DFT results

According to r2SCAN+D4, CuLi$_{5}$I$_{3}$Br$_{3}$ [No. 157] has a formation enthalpy of -1.33 eV/atom. According to DFT-r2SCAN, CuNiLi$_{5}$Si$_{2}$ [No. 156] has an ω$_{max}$(Γ) without LO-TO splitting of 476 cm^-1, a min. optical phonon freq. of 88 cm^-1 and an rms vibrational wavenumber of 308 cm^-1.